Simulation summary

We ran vdW-DF-cx on an ultrathin sheet of LaPtI (#164) (2-layer) and found that its calculated energy gap is 1.1 eV.

We ran DFT-r2SCAN on He_i^0 in CsInF3 (#148) (30 atoms/cell) and found that its calculated maximum gap around the Fermi energy is 3.422 eV and its calculated occupied-unoccupied gap is 3.422 eV.

When the (100) face of Pd3Au3Cu2 (#71) (5.9-Å-thick slab) is calculated with DFT-r2SCAN, the work function is 5.0 eV.

We ran DFT-r2SCAN on Ti3Ag4 (#139) and found that its atomic volume is 17 Å3/atom.